## trigonal RuAl₆Si₂ (P31m)
OFR2 results
electronic DOS in a window of about ±0.4 eV centered on the Fermi energy: 0.301 states/eV per atom